Relaxed structures from a DFT study of these cases:
- H2 adsorbed on a full inhibitor layer of acetylacetone (enol) (bound by Hacac + OH* → C5H7O2* + H2O; 2.5 per nm²) on a disordered RuO2 layer on Ru(0001), with 3.8 OH per nm² (a model of ruthenium's native oxide)
- the reaction C5H7O2* + H2 → Hacac + H* at a full inhibitor layer of acetylacetone (enol) (bound by Hacac + OH* → C5H7O2* + H2O; 2.5 per nm²) on a disordered RuO2 layer on Ru(0001), with 3.8 OH per nm² (a model of ruthenium's native oxide)

They can include metastable forms and reference structures, such as a clean host or a free molecule. Learned potentials proposed many of the starting structures, and made any amorphous part.

A slab (C20H30O39Ru91, net moment 2.3 μB), relaxed in r2SCAN+rVV10 with the first 25 atoms held:
180
Lattice="13.485 0 0 -6.7425 11.6784 0 0 0 30" pbc="T T F"
Ru 1.348 0.779 6
Ru 4.045 0.779 6
Ru 6.742 0.779 6
Ru 9.439 0.779 6
Ru 12.136 0.779 6
Ru 0 3.114 6
Ru 2.697 3.114 6
Ru 5.394 3.114 6
Ru 8.091 3.114 6
Ru 10.788 3.114 6
Ru -1.349 5.45 6
Ru 1.348 5.45 6
Ru 4.045 5.45 6
Ru 6.742 5.45 6
Ru 9.439 5.45 6
Ru -2.697 7.786 6
Ru 0 7.786 6
Ru 2.697 7.786 6
Ru 5.394 7.786 6
Ru 8.091 7.786 6
Ru -4.046 10.121 6
Ru -1.349 10.121 6
Ru 1.348 10.121 6
Ru 4.045 10.121 6
Ru 6.742 10.121 6
Ru 5.393 1.561 8.035
Ru 1.341 3.893 8.017
Ru 4.043 3.899 8.042
Ru 6.75 3.882 8.045
Ru 9.438 3.888 8.019
Ru -2.675 6.234 8.04
Ru -0.029 6.246 8.033
Ru 2.73 6.235 8.037
Ru -4.04 8.544 8.02
Ru 1.353 8.57 8.029
Ru 6.741 8.553 8.017
Ru -5.374 10.912 8.032
Ru 5.381 10.918 8.049
Ru 0.002 1.547 8.054
Ru 8.099 1.546 8.08
Ru 10.78 1.544 8.076
Ru 2.687 1.563 8.064
Ru -1.357 3.91 8.057
Ru 5.408 6.213 8.066
Ru 8.081 6.239 8.054
Ru -1.348 8.576 8.064
Ru 4.077 8.587 8.065
Ru -2.707 10.895 8.059
Ru -0.018 10.89 8.069
Ru 2.704 10.894 8.109
Ru 9.442 5.428 10.046
Ru 1.346 5.514 10.003
Ru 6.788 10.267 10.043
Ru 1.32 0.819 10.148
Ru 6.695 0.751 10.135
Ru 4.055 0.86 10.123
Ru 5.402 3.081 10.11
Ru 8.131 3.056 10.123
Ru 10.75 3.097 10.063
Ru -0.026 3.18 10.06
Ru 2.636 3.16 10.118
Ru 4.102 5.433 10.146
Ru 6.774 5.37 10.129
Ru 5.413 7.675 10.15
Ru -2.679 7.773 10.133
Ru -0.001 7.805 10.112
Ru 2.779 7.786 10.087
Ru 8.188 7.784 10.128
Ru -4.067 10.106 10.09
Ru 9.428 0.853 10.217
Ru 12.176 0.855 10.203
Ru 1.227 10.026 10.151
Ru -1.38 10.106 10.191
Ru -1.3 5.454 10.252
Ru 4.224 10.038 10.257
O 2.606 10.754 11.36
O -0.673 4.161 11.765
O 4.025 1.209 12.042
O 8.767 2.379 12.026
O 9.501 5.085 11.959
O 1.23 5.943 11.96
O 6.649 0.628 12.099
O 1.168 0.976 12.125
O 2.262 3.366 12.07
O 5.64 7.328 12.056
O 8.468 7.724 12.108
O 3.015 7.883 12.063
O -2.387 10.152 12.076
O 11.956 1.194 12.18
O 6.841 4.872 12.218
Ru 6.768 8.885 12.196
O 4.977 9.892 12.194
Ru 6.365 11.329 12.303
Ru -4.015 11.499 12.279
Ru 6.835 2.589 12.399
Ru 4.133 3.16 12.406
O 4.176 5.189 12.368
Ru -0.202 7.346 12.602
Ru 1.761 9.264 12.644
Ru -2.887 8.153 12.737
Ru -2.189 5.357 12.766
O -5.555 10.296 12.786
Ru -0.542 10.466 12.769
Ru 0.871 4.389 13.102
Ru 8.233 5.92 13.173
Ru 2.716 6.339 13.203
Ru 5.757 6.017 13.482
O 5.439 2.821 13.62
O -1.2 8.647 13.571
O 10.935 3.616 13.676
O -0.516 5.719 13.744
O -3.363 6.55 13.78
O 1.341 7.703 13.785
O 0.177 2.926 13.906
O 0.962 10.418 13.851
Ru 12.065 2 14.071
Ru 9.165 2.74 14.121
O 8.265 4.361 14.225
O -3.722 9.34 14.2
O 2.859 0.434 14.276
O 10.36 1.301 14.263
O 7.152 7.075 14.293
O 2.402 4.691 14.389
O 4.223 6.968 14.416
O 12.844 0.158 14.472
O 7.636 1.51 14.624
H 5.228 9.358 14.898
H 5.302 0.641 15.007
H 6.974 9.43 15.131
O 5.611 4.949 15.242
H 2.294 4.977 15.328
H 4.01 6.539 15.29
C 2.682 0.171 15.505
C -3.677 9.389 15.468
C 6.017 9.743 15.555
C 5.935 11.226 15.603
C 7.138 1.36 15.789
H -0.433 11.089 15.783
C 5.96 0.445 15.857
H 1.598 1.946 15.945
O -1.236 2.493 16.037
H -3.999 7.359 16.018
H -2.32 7.834 15.951
O 9.525 3.107 16.08
C -3.979 10.595 16.123
H 3.32 2.069 16.237
H 8.123 5.209 16.155
C 2.459 1.402 16.345
C -3.313 8.173 16.257
C 5.983 5.112 16.451
H 5.901 9.296 16.54
O 3.118 5.721 16.568
H 7.334 6.702 16.637
C 12.474 0.231 16.793
H 5.407 0.564 16.787
C 7.348 5.62 16.798
C 12.417 1.63 16.949
C 7.628 1.95 16.954
C 8.776 2.735 17.04
H -4.051 10.572 17.203
H -3.322 8.373 17.327
H 2.304 1.166 17.398
C 5.097 4.853 17.515
C 3.711 5.081 17.48
H 5.721 11.315 17.697
H 7.565 5.438 17.85
H 7.098 1.746 17.873
C -0.854 2.201 18.321
H 2.149 3.881 18.256
H 9.826 4.1 18.304
H -1.268 3.204 18.382
C 9.232 3.193 18.397
H 0.224 2.266 18.499
H 5.537 4.62 18.478
C 2.864 4.616 18.639
H 9.855 2.415 18.846
H 2.28 5.451 19.031
H 12.211 1.559 19.094
H 8.384 3.362 19.059
H 3.447 4.157 19.437

A slab (C20H32O39Ru91, net moment 2.4 μB), relaxed in r2SCAN+rVV10 with the first 25 atoms held:
182
Lattice="13.485 0 0 -6.7425 11.6784 0 0 0 30" pbc="T T F"
Ru 1.348 0.779 6
Ru 4.045 0.779 6
Ru 6.742 0.779 6
Ru 9.439 0.779 6
Ru 12.136 0.779 6
Ru 0 3.114 6
Ru 2.697 3.114 6
Ru 5.394 3.114 6
Ru 8.091 3.114 6
Ru 10.788 3.114 6
Ru -1.349 5.45 6
Ru 1.348 5.45 6
Ru 4.045 5.45 6
Ru 6.742 5.45 6
Ru 9.439 5.45 6
Ru -2.697 7.786 6
Ru 0 7.786 6
Ru 2.697 7.786 6
Ru 5.394 7.786 6
Ru 8.091 7.786 6
Ru -4.046 10.121 6
Ru -1.349 10.121 6
Ru 1.348 10.121 6
Ru 4.045 10.121 6
Ru 6.742 10.121 6
Ru 5.393 1.561 8.035
Ru 1.341 3.894 8.018
Ru 4.043 3.899 8.042
Ru 6.75 3.883 8.045
Ru 9.438 3.888 8.018
Ru -2.675 6.234 8.04
Ru -0.029 6.245 8.033
Ru 2.73 6.235 8.037
Ru -4.04 8.544 8.02
Ru 1.353 8.57 8.029
Ru 6.741 8.553 8.017
Ru -5.374 10.911 8.032
Ru 5.381 10.918 8.049
Ru 0.002 1.547 8.054
Ru 8.099 1.546 8.08
Ru 10.78 1.544 8.077
Ru 2.687 1.563 8.064
Ru -1.357 3.91 8.057
Ru 5.408 6.213 8.066
Ru 8.081 6.24 8.053
Ru -1.348 8.576 8.063
Ru 4.077 8.587 8.065
Ru -2.707 10.896 8.059
Ru -0.018 10.89 8.069
Ru 2.704 10.894 8.11
Ru 9.441 5.428 10.045
Ru 1.346 5.515 10.004
Ru 6.788 10.267 10.043
Ru 1.319 0.819 10.149
Ru 6.694 0.751 10.135
Ru 4.055 0.86 10.123
Ru 5.401 3.082 10.109
Ru 8.132 3.056 10.121
Ru 10.75 3.097 10.062
Ru -0.026 3.18 10.061
Ru 2.636 3.161 10.118
Ru 4.102 5.433 10.146
Ru 6.775 5.371 10.129
Ru 5.413 7.675 10.15
Ru -2.679 7.772 10.132
Ru -0.002 7.805 10.111
Ru 2.779 7.786 10.087
Ru 8.188 7.784 10.128
Ru -4.066 10.107 10.09
Ru 9.427 0.854 10.219
Ru 12.176 0.856 10.203
Ru 1.226 10.026 10.152
Ru -1.381 10.106 10.188
Ru -1.299 5.454 10.254
Ru 4.225 10.038 10.257
O 2.607 10.754 11.359
O -0.67 4.162 11.765
O 4.026 1.209 12.042
O 8.769 2.374 12.024
O 9.503 5.083 11.959
O 1.231 5.945 11.961
O 6.648 0.629 12.097
O 1.168 0.976 12.125
O 2.265 3.366 12.071
O 5.642 7.327 12.056
O 8.468 7.722 12.109
O 3.016 7.881 12.061
O -2.392 10.146 12.071
O 11.957 1.193 12.18
O 6.841 4.871 12.216
Ru 6.769 8.885 12.196
O 4.978 9.892 12.195
Ru 6.366 11.329 12.302
Ru -4.015 11.499 12.278
Ru 6.837 2.587 12.4
Ru 4.136 3.158 12.408
O 4.177 5.189 12.367
Ru -0.2 7.348 12.604
Ru 1.765 9.265 12.645
Ru -2.89 8.15 12.737
Ru -2.187 5.355 12.766
O -5.553 10.296 12.784
Ru -0.545 10.458 12.759
Ru 0.874 4.391 13.102
Ru 8.234 5.917 13.173
Ru 2.717 6.338 13.204
Ru 5.758 6.015 13.482
O 5.442 2.817 13.622
O -1.203 8.646 13.572
O 10.939 3.614 13.676
O -0.514 5.72 13.744
O -3.363 6.546 13.781
O 1.342 7.706 13.787
O 0.96 10.428 13.837
O 0.181 2.928 13.906
Ru 12.07 1.999 14.074
Ru 9.17 2.735 14.12
O 8.264 4.353 14.218
O -3.723 9.335 14.204
O 2.861 0.433 14.276
O 10.366 1.294 14.268
O 7.153 7.07 14.294
O 2.405 4.691 14.391
O 4.225 6.968 14.416
O 12.852 0.159 14.469
O 7.646 1.503 14.626
H 5.301 9.351 14.91
H 5.329 0.605 15.017
H 7.047 9.451 15.137
O 5.612 4.947 15.24
H 2.295 4.979 15.329
H 4.012 6.54 15.291
C 2.71 0.172 15.509
C -3.65 9.389 15.471
C 6.086 9.749 15.562
C 5.981 11.231 15.607
C 7.16 1.341 15.794
H 2.895 10.617 15.818
H -0.394 11.063 15.795
C 5.99 0.416 15.867
H -2.29 7.828 15.933
H 1.644 1.955 15.957
O -1.228 2.495 16.039
H -3.97 7.362 16.033
O 9.533 3.108 16.076
H 2.863 9.932 16.11
C -3.936 10.597 16.128
H 3.369 2.065 16.237
H 8.126 5.194 16.151
C -3.276 8.173 16.256
C 2.503 1.404 16.351
C 5.985 5.107 16.449
H 5.979 9.304 16.549
O 3.121 5.728 16.569
H 7.346 6.69 16.639
C 12.536 0.238 16.797
H 5.437 0.534 16.797
C 7.354 5.607 16.796
C 12.455 1.637 16.95
C 7.657 1.926 16.959
C 8.796 2.722 17.04
H -3.987 10.577 17.209
H -3.263 8.376 17.325
H 2.354 1.169 17.405
C 5.099 4.851 17.514
C 3.714 5.086 17.48
H 5.807 11.327 17.703
H 7.571 5.42 17.847
H 7.138 1.708 17.882
C -0.812 2.215 18.319
H 2.132 3.915 18.257
H 9.828 4.104 18.302
H -1.236 3.213 18.38
C 9.259 3.18 18.395
H 0.266 2.29 18.488
H 5.539 4.616 18.476
C 2.867 4.627 18.642
H 9.909 2.416 18.827
H 2.307 5.471 19.049
H 12.266 1.57 19.097
H 8.416 3.321 19.071
H 3.447 4.146 19.429

A slab (C20H32O39Ru91, net moment 2.4 μB), relaxed in r2SCAN+rVV10 with the first 25 atoms held:
182
Lattice="13.485 0 0 -6.7425 11.6784 0 0 0 30" pbc="T T F"
Ru 1.348 0.779 6
Ru 4.045 0.779 6
Ru 6.742 0.779 6
Ru 9.439 0.779 6
Ru 12.136 0.779 6
Ru 0 3.114 6
Ru 2.697 3.114 6
Ru 5.394 3.114 6
Ru 8.091 3.114 6
Ru 10.788 3.114 6
Ru -1.349 5.45 6
Ru 1.348 5.45 6
Ru 4.045 5.45 6
Ru 6.742 5.45 6
Ru 9.439 5.45 6
Ru -2.697 7.786 6
Ru 0 7.786 6
Ru 2.697 7.786 6
Ru 5.394 7.786 6
Ru 8.091 7.786 6
Ru -4.046 10.121 6
Ru -1.349 10.121 6
Ru 1.348 10.121 6
Ru 4.045 10.121 6
Ru 6.742 10.121 6
Ru 5.393 1.56 8.035
Ru 1.341 3.893 8.018
Ru 4.043 3.899 8.042
Ru 6.75 3.882 8.045
Ru 9.438 3.888 8.018
Ru -2.675 6.234 8.04
Ru -0.029 6.245 8.033
Ru 2.73 6.235 8.037
Ru -4.04 8.544 8.02
Ru 1.353 8.57 8.029
Ru 6.741 8.553 8.016
Ru -5.374 10.912 8.031
Ru 5.381 10.918 8.049
Ru 0.002 1.548 8.055
Ru 8.099 1.546 8.08
Ru 10.78 1.544 8.077
Ru 2.688 1.563 8.064
Ru -1.357 3.91 8.057
Ru 5.408 6.213 8.066
Ru 8.081 6.239 8.053
Ru -1.348 8.575 8.064
Ru 4.077 8.587 8.065
Ru -2.707 10.896 8.059
Ru -0.018 10.89 8.069
Ru 2.705 10.894 8.11
Ru 9.442 5.428 10.045
Ru 1.346 5.514 10.004
Ru 6.788 10.267 10.042
Ru 1.32 0.819 10.148
Ru 6.695 0.751 10.134
Ru 4.055 0.86 10.124
Ru 5.402 3.082 10.109
Ru 8.131 3.056 10.122
Ru 10.75 3.097 10.063
Ru -0.026 3.181 10.061
Ru 2.636 3.161 10.119
Ru 4.102 5.433 10.146
Ru 6.775 5.37 10.129
Ru 5.413 7.675 10.15
Ru -2.679 7.772 10.133
Ru -0.001 7.805 10.112
Ru 2.78 7.786 10.087
Ru 8.188 7.784 10.128
Ru -4.067 10.107 10.089
Ru 9.427 0.854 10.219
Ru 12.176 0.855 10.203
Ru 1.227 10.026 10.152
Ru -1.381 10.106 10.189
Ru -1.299 5.454 10.254
Ru 4.225 10.039 10.257
O 2.607 10.754 11.36
O -0.668 4.163 11.766
O 4.027 1.21 12.043
O 8.771 2.374 12.023
O 9.505 5.083 11.959
O 1.233 5.946 11.961
O 6.649 0.629 12.098
O 1.17 0.977 12.124
O 2.265 3.368 12.072
O 5.642 7.328 12.056
O 8.468 7.721 12.108
O 3.016 7.884 12.062
O -2.391 10.149 12.076
O 11.96 1.194 12.18
O 6.842 4.872 12.215
Ru 6.77 8.885 12.194
O 4.98 9.893 12.194
Ru 6.369 11.329 12.301
Ru -4.012 11.499 12.277
Ru 6.838 2.587 12.401
Ru 4.136 3.16 12.407
O 4.177 5.19 12.369
Ru -0.2 7.349 12.603
Ru 1.764 9.267 12.647
Ru -2.889 8.151 12.738
Ru -2.186 5.356 12.767
O -5.55 10.295 12.781
Ru -0.544 10.462 12.762
Ru 0.875 4.392 13.104
Ru 8.236 5.916 13.172
Ru 2.718 6.341 13.205
Ru 5.759 6.016 13.482
O 5.442 2.819 13.622
O -1.201 8.648 13.571
O 10.942 3.613 13.676
O -0.513 5.721 13.745
O -3.362 6.546 13.782
O 1.342 7.706 13.787
O 0.958 10.428 13.844
O 0.182 2.928 13.908
Ru 12.073 1.997 14.073
Ru 9.175 2.736 14.12
O 8.265 4.352 14.216
O -3.724 9.331 14.21
O 2.853 0.43 14.277
O 10.369 1.294 14.267
O 7.155 7.069 14.294
O 2.405 4.694 14.393
O 4.227 6.97 14.416
O 12.86 0.159 14.464
O 7.647 1.507 14.628
H 5.366 9.333 14.893
H 5.332 0.612 15.022
H 7.108 9.474 15.131
O 5.615 4.949 15.241
H 2.295 4.983 15.33
H 4.015 6.539 15.291
C 2.727 0.172 15.513
C -3.62 9.391 15.475
C 6.138 9.747 15.551
C 6 11.225 15.6
H 2.954 10.191 15.735
C 7.164 1.347 15.797
H -0.397 11.072 15.806
C 5.991 0.426 15.873
H -2.245 7.836 15.911
H 3.007 9.46 15.874
H 1.653 1.947 15.975
O -1.225 2.486 16.041
O 9.54 3.111 16.074
H 8.132 5.192 16.148
H -3.921 7.366 16.059
C -3.897 10.6 16.135
H 3.382 2.074 16.222
C -3.223 8.18 16.258
C 2.525 1.406 16.355
C 5.991 5.112 16.449
H 6.034 9.296 16.536
O 3.128 5.734 16.57
H 7.357 6.692 16.63
C 12.543 0.226 16.792
H 5.438 0.549 16.803
C 7.361 5.609 16.792
C 12.456 1.624 16.949
C 7.664 1.932 16.961
C 8.805 2.727 17.04
H -3.925 10.584 17.216
H -3.182 8.39 17.325
H 2.398 1.174 17.412
C 5.106 4.859 17.515
C 3.721 5.093 17.481
H 5.821 11.312 17.696
H 7.579 5.427 17.844
H 7.145 1.718 17.885
C -0.811 2.197 18.32
H 2.136 3.926 18.261
H 9.852 4.1 18.296
H -1.224 3.2 18.382
C 9.269 3.187 18.394
H 0.267 2.259 18.497
H 5.547 4.624 18.477
C 2.875 4.635 18.644
H 9.905 2.415 18.834
H 12.254 1.555 19.095
H 8.426 3.345 19.065
H 2.318 5.481 19.053
H 3.454 4.153 19.43

A slab (C20H30O39Ru91, net moment 2.2 μB), relaxed in r2SCAN+rVV10 with the first 25 atoms held:
180
Lattice="13.485 0 0 -6.7425 11.6784 0 0 0 30" pbc="T T F"
Ru 1.348 0.779 6
Ru 4.045 0.779 6
Ru 6.742 0.779 6
Ru 9.439 0.779 6
Ru 12.136 0.779 6
Ru 0 3.114 6
Ru 2.697 3.114 6
Ru 5.394 3.114 6
Ru 8.091 3.114 6
Ru 10.788 3.114 6
Ru -1.349 5.45 6
Ru 1.348 5.45 6
Ru 4.045 5.45 6
Ru 6.742 5.45 6
Ru 9.439 5.45 6
Ru -2.697 7.786 6
Ru 0 7.786 6
Ru 2.697 7.786 6
Ru 5.394 7.786 6
Ru 8.091 7.786 6
Ru -4.046 10.121 6
Ru -1.349 10.121 6
Ru 1.348 10.121 6
Ru 4.045 10.121 6
Ru 6.742 10.121 6
Ru 5.393 1.561 8.035
Ru 1.341 3.893 8.017
Ru 4.043 3.899 8.042
Ru 6.75 3.882 8.045
Ru 9.438 3.887 8.019
Ru -2.675 6.234 8.04
Ru -0.029 6.245 8.033
Ru 2.73 6.235 8.037
Ru -4.04 8.544 8.02
Ru 1.353 8.57 8.029
Ru 6.741 8.553 8.017
Ru -5.373 10.911 8.033
Ru 5.381 10.918 8.049
Ru 0.002 1.547 8.054
Ru 8.099 1.546 8.08
Ru 10.78 1.544 8.076
Ru 2.688 1.563 8.064
Ru -1.357 3.91 8.057
Ru 5.408 6.213 8.066
Ru 8.081 6.24 8.053
Ru -1.348 8.576 8.064
Ru 4.077 8.587 8.065
Ru -2.706 10.895 8.059
Ru -0.018 10.89 8.069
Ru 2.705 10.894 8.109
Ru 9.442 5.429 10.045
Ru 1.346 5.514 10.003
Ru 6.788 10.267 10.044
Ru 1.319 0.82 10.149
Ru 6.695 0.751 10.134
Ru 4.055 0.86 10.124
Ru 5.402 3.082 10.109
Ru 8.131 3.056 10.123
Ru 10.75 3.097 10.062
Ru -0.026 3.18 10.06
Ru 2.636 3.16 10.118
Ru 4.102 5.433 10.146
Ru 6.774 5.371 10.129
Ru -2.68 7.773 10.133
Ru -0.001 7.804 10.111
Ru 2.779 7.786 10.086
Ru 8.188 7.785 10.128
Ru -4.065 10.105 10.091
Ru 9.428 0.853 10.218
Ru 12.176 0.856 10.202
Ru 5.413 7.674 10.15
Ru 1.227 10.026 10.15
Ru -1.379 10.106 10.192
Ru -1.3 5.453 10.252
Ru 4.224 10.038 10.257
O 2.606 10.753 11.36
O -0.673 4.162 11.766
O 4.026 1.209 12.043
O 8.768 2.38 12.026
O 9.502 5.086 11.959
O 1.23 5.944 11.959
O 6.65 0.629 12.098
O 1.164 0.976 12.124
O 2.262 3.366 12.07
O 5.641 7.327 12.056
O 8.468 7.723 12.108
O 3.014 7.883 12.063
O -2.387 10.152 12.075
O 11.956 1.197 12.179
O 6.841 4.873 12.217
Ru 6.768 8.886 12.195
O 4.975 9.891 12.195
Ru 6.361 11.329 12.303
Ru -4.017 11.499 12.275
Ru 6.835 2.589 12.4
Ru 4.132 3.159 12.406
O 4.175 5.189 12.367
Ru -0.202 7.346 12.602
Ru 1.759 9.263 12.644
Ru -2.886 8.154 12.736
Ru -2.189 5.358 12.765
O -5.558 10.298 12.786
Ru -0.542 10.469 12.769
Ru 0.872 4.39 13.102
Ru 8.233 5.92 13.174
Ru 2.715 6.338 13.203
Ru 5.756 6.016 13.481
O 5.439 2.822 13.619
O -1.201 8.648 13.57
O 10.938 3.617 13.678
O -0.516 5.719 13.744
O -3.363 6.55 13.78
O 1.34 7.703 13.786
O 0.179 2.928 13.908
O 0.961 10.417 13.852
Ru 12.066 2.001 14.071
Ru 9.168 2.74 14.122
O 8.262 4.358 14.222
O -3.724 9.339 14.198
O 2.862 0.431 14.272
O 10.361 1.301 14.262
O 7.152 7.073 14.295
O 2.403 4.69 14.389
O 4.222 6.967 14.415
O 12.843 0.159 14.472
O 7.638 1.512 14.623
H 5.219 9.361 14.89
H 5.308 0.637 15.001
H 6.964 9.425 15.131
O 5.608 4.948 15.24
H 2.296 4.977 15.328
H 4.009 6.538 15.29
C 2.681 0.17 15.5
C -3.683 9.388 15.466
C 6.006 9.742 15.551
C 5.93 11.225 15.601
C 7.139 1.362 15.788
H -0.432 11.091 15.795
C 5.961 0.447 15.857
H 1.593 1.942 15.941
O -1.234 2.492 16.039
H -4.009 7.358 16.013
H -2.329 7.832 15.956
O 9.528 3.107 16.08
C -3.985 10.595 16.12
H 3.315 2.073 16.225
H 8.12 5.207 16.151
C 2.457 1.402 16.339
C -3.324 8.171 16.256
C 5.98 5.107 16.449
H 5.884 9.293 16.535
O 3.117 5.72 16.568
H 7.331 6.697 16.643
C 12.468 0.228 16.791
H 5.402 0.575 16.782
C 7.346 5.614 16.797
C 12.416 1.627 16.949
C 7.631 1.951 16.953
C 8.78 2.734 17.04
H -4.061 10.573 17.199
H -3.339 8.371 17.326
H 2.308 1.168 17.393
C 5.095 4.846 17.514
C 3.709 5.077 17.479
H 5.712 11.311 17.694
H 7.565 5.427 17.848
H 7.101 1.747 17.873
C -0.853 2.195 18.323
H 2.136 3.889 18.252
H 9.838 4.093 18.304
H -1.251 3.205 18.381
C 9.238 3.19 18.398
H 0.224 2.241 18.508
H 5.535 4.61 18.476
C 2.861 4.612 18.638
H 9.853 2.408 18.849
H 2.289 5.451 19.038
H 12.195 1.56 19.093
H 8.389 3.367 19.058
H 3.441 4.141 19.43

A slab (C15H24O37Ru91, net moment 2 μB), relaxed in r2SCAN+rVV10 with the first 25 atoms held:
167
Lattice="13.485 0 0 -6.7425 11.6784 0 0 0 30" pbc="T T F"
Ru 1.348 0.779 6
Ru 4.045 0.779 6
Ru 6.742 0.779 6
Ru 9.439 0.779 6
Ru 12.136 0.779 6
Ru 0 3.114 6
Ru 2.697 3.114 6
Ru 5.394 3.114 6
Ru 8.091 3.114 6
Ru 10.788 3.114 6
Ru -1.349 5.45 6
Ru 1.348 5.45 6
Ru 4.045 5.45 6
Ru 6.742 5.45 6
Ru 9.439 5.45 6
Ru -2.697 7.786 6
Ru 0 7.786 6
Ru 2.697 7.786 6
Ru 5.394 7.786 6
Ru 8.091 7.786 6
Ru -4.046 10.121 6
Ru -1.349 10.121 6
Ru 1.348 10.121 6
Ru 4.045 10.121 6
Ru 6.742 10.121 6
Ru 0.008 1.551 8.042
Ru 5.392 1.561 8.035
Ru 1.342 3.894 8.017
Ru 4.043 3.9 8.043
Ru 6.749 3.885 8.045
Ru 9.44 3.887 8.019
Ru -2.676 6.234 8.04
Ru -0.03 6.244 8.032
Ru 2.731 6.234 8.039
Ru -4.04 8.546 8.027
Ru 1.352 8.567 8.028
Ru 6.745 8.554 8.03
Ru -5.367 10.912 8.038
Ru 5.378 10.908 8.037
Ru 8.097 1.546 8.08
Ru 10.774 1.545 8.069
Ru 2.687 1.561 8.063
Ru -1.357 3.907 8.058
Ru 5.41 6.216 8.07
Ru 8.08 6.241 8.058
Ru -1.349 8.575 8.067
Ru 4.077 8.585 8.066
Ru -2.707 10.893 8.06
Ru -0.018 10.889 8.068
Ru 2.703 10.892 8.105
Ru 9.444 5.429 10.047
Ru 1.346 5.513 10.003
Ru 6.788 10.234 10.034
Ru 1.316 0.817 10.145
Ru 6.693 0.75 10.134
Ru 12.175 0.839 10.148
Ru 4.051 0.859 10.117
Ru 5.399 3.084 10.108
Ru 8.13 3.059 10.12
Ru 10.752 3.093 10.06
Ru -0.024 3.179 10.06
Ru 2.634 3.158 10.119
Ru 4.104 5.434 10.149
Ru 6.775 5.367 10.135
Ru -2.68 7.768 10.138
Ru 0.001 7.802 10.114
Ru 2.779 7.786 10.087
Ru 8.185 7.786 10.142
Ru 1.225 10.024 10.148
Ru -4.056 10.104 10.106
Ru 9.423 0.853 10.213
Ru -1.304 5.444 10.244
Ru 5.418 7.679 10.164
Ru 4.215 10.042 10.25
Ru -1.377 10.11 10.19
O 2.596 10.756 11.36
O -0.658 4.165 11.777
O 4.011 1.207 12.035
O 8.757 2.372 12.016
O 9.513 5.09 11.959
O 1.237 5.954 11.958
O 6.639 0.627 12.098
O 1.132 0.998 12.126
O 11.896 1.183 12.055
O 2.265 3.366 12.073
O 5.642 7.342 12.075
O 8.445 7.732 12.131
O 3.013 7.893 12.062
O -2.413 10.162 12.064
O 6.85 4.864 12.228
Ru 6.747 8.917 12.227
O 4.957 9.925 12.196
Ru 6.316 11.369 12.301
Ru -4.052 11.523 12.3
Ru 6.832 2.584 12.397
Ru 4.136 3.157 12.406
O 4.186 5.19 12.366
Ru -0.193 7.36 12.6
Ru 1.755 9.271 12.648
Ru -2.901 8.154 12.735
Ru -2.176 5.364 12.769
Ru -0.561 10.469 12.77
O -5.618 10.355 12.859
Ru 0.889 4.407 13.107
Ru 8.245 5.909 13.184
Ru 2.724 6.342 13.203
Ru 5.77 6.012 13.493
O 5.439 2.805 13.619
O -1.211 8.651 13.56
O 10.939 3.624 13.691
O -0.505 5.733 13.74
O -3.356 6.554 13.782
O 1.346 7.706 13.786
O 0.184 2.951 13.949
O 0.942 10.418 13.852
Ru 12.078 2.057 14.054
Ru 9.164 2.703 14.127
O 10.39 1.291 14.175
O 8.322 4.346 14.217
O -3.718 9.374 14.167
O 2.894 0.469 14.275
O 7.15 7.045 14.327
O 2.423 4.699 14.387
O 4.231 6.952 14.416
O 7.643 1.498 14.661
H 5.326 0.688 15.134
O 5.615 4.907 15.217
H 2.329 4.985 15.331
H 4.021 6.53 15.295
C -3.788 9.399 15.434
C 2.651 0.191 15.494
H 12.067 2.339 15.61
H -0.432 11.077 15.839
C 7.222 1.311 15.853
H -4.242 7.384 15.922
C 6.008 0.444 15.951
H 1.552 1.947 15.968
H -2.541 7.778 15.998
O 9.625 3.038 16.053
H 8.122 5.089 16.147
C -4.09 10.605 16.088
H 3.28 2.092 16.226
C -3.539 8.159 16.229
C 2.43 1.413 16.345
C 5.979 5.002 16.438
O 3.133 5.698 16.562
C 7.353 5.452 16.823
H 7.35 6.545 16.771
H 5.501 0.564 16.908
C 7.819 1.814 17.01
C 8.978 2.586 17.055
H -4.236 10.565 17.159
H -3.628 8.345 17.297
H 2.293 1.17 17.397
C 5.077 4.722 17.481
C 3.7 5.006 17.455
H 7.567 5.169 17.853
H 7.363 1.549 17.953
H 2.049 3.91 18.21
C 9.586 2.954 18.375
H 9.886 4.002 18.36
H 5.504 4.44 18.435
H 10.492 2.36 18.516
C 2.84 4.552 18.606
H 2.348 5.415 19.059
H 8.907 2.766 19.204
H 3.398 4.002 19.363
